| compound | symmetry | case | method | remark | result |
|---|---|---|---|---|---|
| RhTi3 | Cmcm, No. 63 | (001) face, 8.8 Å thick film | HSE06 | - | computed band gap Eg 0.00 eV |
| SnRa2 | Fm-3m, No. 225 | (110) face, 9.0 Å thick film | SCAN+rVV10 | doubtful: it includes the strain energy of another functional's geometry | γ_surf 0.48 J/m² |
| Ga8AsSb7 | Amm2, No. 38 | neutral As_Sb (site 3 of 4), periodic cell with 32 atoms | HSE06 | - | computed widest DOS gap near the Fermi level EF 0.569 eV; computed HOMO-LUMO gap 0.569 eV |
| AlInScY | P4mm, No. 99 | - | HSE03 | - | electronic density of states near the Fermi level (within about 0.4 eV) 0.493 states/eV per atom |
| Al3Ga3Y2 | R-3m, No. 166 | neutral Y_Ga, periodic cell with 32 atoms | LDA | - | electronic density of states near the Fermi level (within about 0.4 eV) 0.383 states/eV per atom |
| CrB-type MnB | - | (001) face, 4.4 Å thick film | r2SCAN+rVV10 | - | γ_surf 3.28 J/m² |
| Cu2MgSiS2Se2 | C2, No. 5 | N_S, substitution level 1/8 | r2SCAN+D3(BJ) | - | ΔE_sub 1.55 eV |
| C40 MoSi2 | - | Mn_Si, substitution level 1/18 | Hartree-Fock | doubtful: the moment doesn't fit the electron count, so bands are partly filled on this k-mesh | total magnetic moment per cell 3.75 μB; highest spin moment of any atom 4.595 μB |
| La2Ir3PdAl4 | P-4m2 | neutral Al-on-Pd antisite, 40-atom cell, from the pure elements | r²SCAN | - | formation energy E_f 1.27 eV |
| Ba2CdSb2 | Cmc21 | neutral Ba vacancy (7-fold site), 30-atom cell | HSE06 | - | computed widest DOS gap near the Fermi level EF 0.969 eV; computed HOMO-LUMO gap 0.000 eV |
| RhAg2F8 | C2/m | - | PBEsol+DMFT | - | largest persistent d-electron local moment in the paramagnet 0.862 μB; maximum instantaneous local moment of a d shell 1.394 μB; quasiparticle mass enhancement 1.339 |
| Zn2Cd3Se2Te3 | R3m, No. 160 | - | Stillinger-Weber (force field) | - | elastic constant C44 22.07 GPa; Poisson's ratio νH in the Hill approximation 0.296; longitudinal wave velocity of the polycrystalline aggregate 3.789 km s⁻¹; transverse sound velocity vt of the polycrystalline aggregate 2.040 km s⁻¹; Debye characteristic temperature from elastic data 220.3 K |
| Li3NaFr4Te4 | I-42m, No. 121 | - | PET-MAD-S 1.6 (machine-learned potential) | - | compression modulus 13 GPa |
| La2Rh3Ge | P63/mmc | Al substituting for Ge, 1 in 6 | r²SCAN | - | electronic density of states near the Fermi level (within about 0.4 eV) 0.615 states/eV per atom |
| In3GaP3Sb | Amm2 | (010) surface, 8.4 Å film | HSE06 | - | γ_surf 0.69 J/m² |
| BaScSi | P4/nmm | - | r²SCAN | - | lattice parameter a 4.849 Å; unit cell dimension c 7.451 Å; mass density 3.987 g/cc; mean NN distance 3.000 Å; minimum atomic pair distance r_min 2.767 Å |